Relaxed structures from a DFT study of these cases:
- bulk polar (Pca21) Hf0.5Zr0.5O2; ordered alloy, stress-free
- bulk fcc Rh; stress-free
- a shorted capacitor of polar (Pca21) Hf0.5Zr0.5O2 (001) between Rh(110) electrodes; 8 cation planes thick, ordered alloy, fcc Rh strained to fit the film, abrupt single-domain model

They can include metastable forms, forms that only their symmetry keeps from distorting, and reference structures, such as a clean host or a free molecule. Many lattices were held, and may come from another functional. Learned potentials proposed many of the starting structures, and made any amorphous part.

A periodic stack of film and electrode (24 Hf, 96 O, 56 Rh and 24 Zr atoms), relaxed in r2SCAN+rVV10 with its third lattice vector free:
200
Lattice="5.2453 0 0 0.0046 15.1053 0 -1.8197 0.0826 30.6018" pbc="T T T"
Zr 2.453 7.718 0.027
Hf 5.085 9.847 0.032
O 3.393 1.02 0.622
O 0.73 1.651 0.605
O 3.333 5.952 0.592
O 3.362 10.986 0.638
O 0.706 11.665 0.553
O 0.689 6.65 0.675
O 1.362 14.116 0.984
O 4.045 13.685 1.144
O 4.034 3.598 1.184
O 1.376 4.029 1.2
O 4.009 8.601 1.315
O 1.371 9.042 1.304
Hf 0.16 12.685 2.396
Zr 2.786 15.07 2.405
Hf 0.178 2.629 2.459
Zr 2.803 4.995 2.472
Hf 0.194 7.641 2.538
Zr 2.816 10.015 2.545
O 4.546 0.928 3.123
O 1.925 1.655 3.121
O 1.946 11.763 3.069
O 4.575 5.942 3.174
O 1.968 6.708 3.163
O 4.595 11.002 3.161
O 1.207 14.08 3.619
O 3.871 3.591 3.711
O 1.229 4.004 3.718
O 3.855 13.677 3.663
O 3.899 8.631 3.786
O 1.253 9.049 3.782
Hf -0.165 15.031 4.948
Zr 2.457 2.622 4.996
Hf -0.161 4.949 5.008
Hf -0.153 9.993 5.035
Zr 2.465 12.701 4.96
Zr 2.471 7.66 5.053
O 3.318 0.889 5.621
O 0.679 1.636 5.649
O 3.302 10.962 5.621
O 0.694 11.721 5.649
O 3.319 5.919 5.662
O 0.68 6.678 5.678
O 4.034 13.655 6.211
O 1.39 14.079 6.196
O 4.026 3.578 6.25
O 1.383 3.998 6.25
O 4.028 8.628 6.29
O 1.381 9.039 6.287
Hf 0.182 2.628 7.516
Zr 2.804 4.966 7.538
Hf 0.183 7.665 7.547
Zr 2.805 10.013 7.547
Hf 0.185 12.71 7.494
Zr 2.807 15.044 7.499
O 1.958 1.673 8.142
O 1.957 11.754 8.144
O 4.58 0.909 8.167
O 4.586 5.94 8.193
O 1.963 6.711 8.163
O 4.594 10.985 8.167
O 1.241 14.085 8.748
O 3.887 3.582 8.779
O 1.239 4.005 8.78
O 3.889 8.627 8.796
O 1.246 9.046 8.797
O 3.887 13.659 8.751
Zr 2.465 12.698 10.034
Hf -0.159 15.029 10.025
Zr 2.459 2.62 10.051
Hf -0.164 4.954 10.05
Zr 2.464 7.657 10.068
Hf -0.161 9.992 10.05
O 3.296 0.865 10.644
O 3.299 10.945 10.649
O 0.666 1.66 10.672
O 3.297 5.9 10.665
O 0.666 6.698 10.683
O 0.676 11.731 10.671
O 4.018 3.574 11.31
O 1.374 4.009 11.309
O 4.021 8.617 11.316
O 1.376 9.05 11.316
O 4.027 13.647 11.289
O 1.38 14.082 11.285
Hf 0.196 12.684 12.539
Zr 2.818 15.038 12.549
Hf 0.188 2.628 12.557
Zr 2.808 4.974 12.576
Hf 0.194 7.671 12.561
Zr 2.815 10.026 12.572
O -0.622 0.853 13.126
O 2.004 1.716 13.106
O -0.613 5.898 13.144
O 2 6.761 13.116
O -0.606 10.921 13.136
O 2.006 11.802 13.115
O 3.912 3.564 13.841
O 1.26 4.019 13.845
O 3.909 8.602 13.845
O 1.267 9.073 13.849
O 3.915 13.616 13.828
O 1.261 14.089 13.826
Zr 2.47 2.582 15.046
Hf -0.168 4.997 15.049
Hf -0.196 14.994 15.042
Zr 2.433 7.68 15.074
Hf -0.196 9.956 15.074
Zr 2.434 12.736 15.075
O 3.214 0.761 15.483
O 0.577 1.716 15.472
O 3.199 5.834 15.463
O 0.587 6.811 15.518
O 3.237 10.907 15.478
O 0.616 11.772 15.515
O 3.957 3.533 16.381
O 1.304 4.059 16.385
O 3.921 8.565 16.423
O 1.3 9.076 16.414
O 3.955 13.631 16.406
O 1.274 14.155 16.406
Hf 0.216 2.527 17.352
Zr 2.83 5.03 17.413
Hf 0.173 12.57 17.446
Zr 2.775 10.153 17.474
Hf 0.192 7.665 17.564
Zr 2.813 15.028 17.6
O 2.09 1.819 17.653
O -0.553 5.803 17.658
O -0.514 10.7 17.807
O 2.12 12.073 17.785
O -0.621 0.786 17.873
O 2.005 6.813 17.857
Rh -0.664 9.521 19.623
Rh 1.952 13.221 19.63
Rh -0.733 1.87 19.736
Rh 1.921 1.926 19.731
Rh -0.705 5.723 19.74
Rh 1.888 5.799 19.76
Rh 1.903 9.474 19.797
Rh -0.709 13.294 19.814
Rh 3.213 3.805 20.946
Rh 0.587 3.821 20.963
Rh 3.23 7.643 21.015
Rh 0.604 11.381 21.029
Rh 3.236 11.39 21.008
Rh 0.605 15.114 21.017
Rh 3.206 15.106 21.048
Rh 0.582 7.652 21.053
Rh -0.716 1.926 22.345
Rh 1.901 1.93 22.327
Rh -0.728 5.698 22.317
Rh 1.908 5.71 22.346
Rh -0.721 9.525 22.343
Rh 1.903 13.252 22.369
Rh 1.915 9.51 22.45
Rh -0.711 13.278 22.505
Rh 0.611 3.809 23.686
Rh 3.223 3.814 23.684
Rh 0.594 7.579 23.735
Rh 3.222 7.579 23.709
Rh 0.606 0.072 23.763
Rh 3.205 0.065 23.772
Rh 0.585 11.388 23.76
Rh 3.206 11.387 23.761
Rh -0.667 1.965 25.001
Rh -0.729 9.41 25.049
Rh -0.702 5.722 25.063
Rh 1.916 5.728 25.054
Rh 1.891 9.433 25.092
Rh 1.876 13.327 25.105
Rh 1.937 1.845 25.211
Rh -0.733 13.34 25.165
Rh 0.63 3.83 26.342
Rh 3.229 3.862 26.319
Rh 0.555 11.353 26.361
Rh 3.197 11.362 26.354
Rh 0.599 7.511 26.538
Rh 3.216 7.525 26.524
O -0.638 0.929 26.723
Rh 2.938 15.016 26.873
Rh -0.72 9.544 27.628
Rh 1.894 9.567 27.658
Rh -0.708 5.606 27.806
Rh 1.895 5.598 27.829
Rh 2 2.242 27.935
Rh 1.874 12.873 27.908
Rh -0.795 12.902 27.966
Rh 0.537 15.12 28.002
Rh -0.687 2.366 28.061
O 1.916 3.993 29.22
O -0.708 4.039 29.254
O 1.654 14.238 29.417
O 1.934 8.831 29.473
O -0.696 8.897 29.465
Hf 3.192 0.095 30.508
Zr 0.64 2.836 30.5
Zr 0.648 12.714 30.539
Hf 3.263 5.019 30.566
